Calculated properties

Formula & Space group & Case & Functional & Result \\
\hline
monoclinic Fe5Sn & C2/m & - & r2SCAN & mean atomic volume 13.1 Å^3/atom \\
rhombohedral YSc2AlO6 & R3 & v_Sc^{0} (site 2 of 2), supercell of 40 atoms & PBEsol & net spin magnetic moment per cell 3 μB; largest local spin magnetic moment μ_spin 0.228 μB \\